Crystal, Space group, Functional, Remark, E_f [eV/atom]
Cd2 Mg3 Pt2, "R-3m, No. 166", rSCAN, doubtful: it includes the strain energy of another functional's geometry, -0.52
Ba2AcLaO4I2, Cm, MACE-MPA-0 (machine-learned potential), -, -2.94